DFT results

Co-Ag compound CoAg (P-6m2, hexagonal)
functional: DFT-PBEsol
density of states N(E) averaged over approximately E$_F$ ± 0.2 eV: 1.141 states/eV per atom
average v$_F$: 3.087 10⁵ m/s
spin polarisation of the electronic states near the Fermi level: -72.78 %
maximum spin magnetic moment on a single atom: 1.789 μ_B

manganese zinc sulfide MnZnS$_2$ (Cm, monoclinic), (010) biaxial strain, ε = -1%
functional: PET-OMat-S (machine-learned potential)
ΔE vs. the undeformed cell: 1.372 meV per atom
mean in-plane stress (negative in compression): -1.060 GPa

molybdenum phosphide MoP (P-6m2, hexagonal)
functional: DFT-PBE
density of states N(E) averaged over approximately E$_F$ ± 0.2 eV: 0.406 states/eV per atom
average v$_F$: 6.004 10⁵ m/s

tungsten ruthenium oxide WRuO$_4$ (Cmmm, orthorhombic)
functional: DFT (LDA)
density of states N(E) averaged over approximately E$_F$ ± 0.2 eV: 0.510 states/eV per atom

barium zirconium tin oxide Ba$_3$ZrSn$_2$O$_9$ (P4/mmm, tetragonal), -0.5% [001] uniaxial strain
functional: DFT-PBEsol
length of lattice vector a: 4.167 Å
cell length c: 12.35 Å
ρ$_{calc}$: 6.850 g/cm^3
average nearest-neighbor distance: 2.237 Å
min. Sn–1NN distance: 2.044 Å
largest Sn–ligand distance in the first coordination shell: 2.084 Å

barium zirconium lead oxide Ba$_3$ZrPb$_2$O$_9$ (P-3m1, trigonal)
functional: PBE0@PBE
calculated min. direct gap: 3.055 eV

ReSeTe, sheet
functional: DFT-PBEsol
length of lattice vector a: 3.230 Å
unit-cell edge length b: 6.104 Å
average nearest-neighbor distance: 2.562 Å
geometric thickness (center to center of the outermost atoms): 3.656 Å

Nb (Im-3m, cubic)
functional: GFN1-xTB (tight binding)
bulk modulus: 100 GPa
expt.: bulk modulus 169 GPa (bcc)

barium aluminum hafnium oxide BaAl$_2$HfO$_6$ (P4/mmm, tetragonal)
functional: MACE-MPA-0 (machine-learned potential)
bulk modulus: 180 GPa

Ba2BiTaO6 (Pmm2), +2% uniaxial strain along [001]
functional: PET-MAD-S 1.6 (machine-learned potential)
ΔE vs. the undeformed cell: 0.401 meV per atom
longitudinal stress in uniaxial tension (+) or compression (−): 0.283 GPa

tungsten molybdenum silicide W$_2$MoSi$_6$ (C222, orthorhombic), (001) biaxial strain, ε = +3%
functional: PET-OMAD-S (machine-learned potential)
lowest zone-centre optic mode frequency (negative when imaginary): 138.4 cm^-1

GaB5N5P (P3m1), +2.4% biaxial strain in the (0001) plane
functional: GFN1-xTB (tight binding)
remark: doubtful: it relaxed to a cell whose proportions differ from the given one's by over 8%
V/N: 7.9 A^3/atom